{"formula": "GaAs", "sg": "F4̄3m, #216", "case": "As on Ga's site at the perfect screw dislocation, Burgers vector 1/2⟨110⟩, line along ⟨110⟩, core structure: glide set, reconstructed with a double period, one defect per 16.0 Å of line", "xc": "HSE06 on r2SCAN geometries", "remark": "the same calculation in r2SCAN missed its lab check in Si", "binding energy to the dislocation (positive if they attract, Fermi level at mid-gap, charge 0 at the core and +1 in the bulk) [eV]": 1.35, "binding energy to the dislocation (positive if they attract, charge +2) [eV]": 1.29, "binding energy to the dislocation (positive if they attract, charge +1) [eV]": 1.25, "binding energy to the dislocation (positive if they attract, charge 0) [eV]": 1.53}
{"formula": "Si", "sg": "Fd-3m", "case": "interstitial As at the perfect 60° dislocation, Burgers vector 1/2⟨110⟩, line along ⟨110⟩, glide plane (111), core structure: glide set, with a 5/7 ring and its core atoms paired along the line, one defect per 15.4 Å of line", "xc": "r2SCAN", "remark": "this method missed its lab check", "binding energy to the dislocation (positive if they attract, charge +1) [eV]": 3.14, "binding energy to the dislocation (positive if they attract, charge -1) [eV]": 2.98}
{"formula": "InP", "sg": "F4̄3m, #216", "case": "Ni on In's site at the P core of the Lomer edge dislocation, Burgers vector 1/2⟨110⟩, line along ⟨110⟩, glide plane (001), core structure: 5/7 ring, one defect per 16.7 Å of line", "xc": "HSE06 on r2SCAN geometries", "remark": "the same calculation in r2SCAN missed its lab check in Si; the crystal between the cell's cores is strongly sheared", "binding energy to the dislocation (positive if they attract, charge 0) [eV]": 0.79}
{"formula": "SiC", "sg": "F4̄3m, #216", "case": "Mg on Si's site at the Si core of the 90° Shockley partial, Burgers vector 1/6⟨112⟩, line along ⟨110⟩, glide plane (111), core structure: glide set, with the double-period reconstruction, one defect per 12.3 Å of line", "xc": "dielectric-dependent r2SCAN hybrid on r2SCAN geometries", "remark": "the same calculation in r2SCAN missed its lab check in Si", "binding energy to the dislocation (positive if they attract, Fermi level at mid-gap, charge 0 at the core and -1 in the bulk) [eV]": 2.69}
{"formula": "GaN", "sg": "P6₃mc, #186", "case": "Y on Ga's site at the threading edge (a-type) dislocation, Burgers vector 1/3⟨11-20⟩, line along [0001], glide plane (1-100), core structure: 5/7 ring, one defect per 10.4 Å of line", "xc": "r2SCAN", "remark": "this method missed its lab check in Si", "binding energy to the dislocation (positive if they attract, Fermi level 1.14 eV above the valence band) [eV]": 1.83, "binding energy to the dislocation (positive if they attract, Fermi level 1.99 eV above the valence band) [eV]": 2.22}
{"formula": "Ta", "sg": "Im3̄m, #229", "case": "Hf on Ta's site at the 1/2⟨111⟩ screw dislocation, b = 1/2⟨111⟩, line direction ⟨111⟩, defect spacing of 8.5 Å along the line", "xc": "RPBE on PBEsol geometries", "remark": "the same calculation in r2SCAN missed its lab check", "binding energy to the dislocation (positive if they attract) [eV]": 0.16}
{"formula": "AlAs", "sg": "F4̄3m, #216", "case": "As on Al's site at the As core of the 90° Shockley partial, Burgers vector 1/6⟨112⟩, line along ⟨110⟩, glide plane (111), core structure: glide set, with the double-period reconstruction, one defect per 16.1 Å of line", "xc": "dielectric-dependent r2SCAN hybrid on r2SCAN geometries", "remark": "the same calculation in r2SCAN missed its lab check in Si", "binding energy to the dislocation (positive if they attract, Fermi level at mid-gap, charge 0 at the core and +1 in the bulk) [eV]": 1.00}